## Cd<sub>2</sub>Hg<sub>2</sub>Zn<sub>4</sub>SeS<sub>7</sub> (Pm)
HSE06 results
remark: doubtful: it includes the strain energy of another functional's geometry
energy of mixing ΔE<sub>mix</sub> (reference states: CdHgZn<sub>2</sub>S<sub>4</sub> and CdHgZn<sub>2</sub>Se<sub>4</sub>, both in space group R3m): 0.065 meV per atom

## Ag<sub>2</sub>HgI<sub>4</sub>(101) surface (I-42m), 11.3 Å film
GAM results
ionization potential (IP): 5.91 eV

## Ti<sub>2</sub>Ag<sub>3</sub> (P4/nmm)
r²SCAN+SOC results
magnetization M: 0.14 μB/atom

## PtCu<sub>3</sub> (Pm-3m), platinum-site titanium, 1 in 8
GGA-PBEsol results
ΔE<sub>sub</sub>: 0.35 eV